Calculated properties

SOCl<sub>2</sub> on a (2×2)-O overlayer at hcp hollows on Ru(0001), θ_O = 1/4 ML, coverage 0.99 per nm², intact / r²SCAN+rVV10 (remark: at best metastable, as a reacted form is lower in r2SCAN+rVV10) / shortest bond from adsorbate O to surface Ru 2.22 Å / largest adsorption-induced change in S-O bond length 0.047 Å / largest adsorption-induced change in S-Cl bond length -0.019 Å